otherwise H-covered Si(110), band of the bend of SiH bonded to three Si (mixed with the wag of PH2 bonded to Si; 7 modes per cell) at the reacting site after the step PH3(g) → PH2* + H* (at two bonded surface atoms (bare Si and bare Si)), 1.3 nm² cell; DFT (PBEsol) (remark: the product may have lower forms); intensity-weighted band centre (harmonic): 593 1/cm